Formula, System, Functional, Remark, Result
amorphous SiO₂ surface bearing 4.1 OH groups per nm², "MoF6 adsorbed on a full inhibitor layer of acetic acid (bound by AcOH + OH* → C2H3O2* + H2O; 3.4 per nm²), at a gas pressure of 10 Pa, in a 1.45 nm² simulation cell", transition-state theory on HSE06-D3(BJ)//r2SCAN+rVV10, not checked against measurements; one patch of a glass that a learned potential made; the slab has a lower form; with estimated vibrations, "log₁₀ of the equilibrium fractional surface coverage of the undissociated molecule at 400 °C, reactions excluded -12.2"
clean Ru(0001) surface, "tetrakis(ethylmethylamido)hafnium adsorbed on a full inhibitor layer of butanethiol (bound by BuSH → C4H9S* + ½ H2; 5.7 per nm²), at a gas pressure of 10 Pa, in a 1.57 nm² simulation cell", transition-state theory on optB88-vdW//r2SCAN+rVV10, not checked against measurements; with estimated vibrations, "log₁₀ of the equilibrium fractional surface coverage of the undissociated molecule at 250 °C, reactions excluded -8.7"